## C15 CaNi2 (Fd-3m)
r²SCAN results
calculated density: 5.80 g/cc
energy above the lowest-energy combination of other phases: -6 meV/atom
cohesive energy (E_coh): 3.92 eV per atom
DOS(EF): 0.74 per eV per atom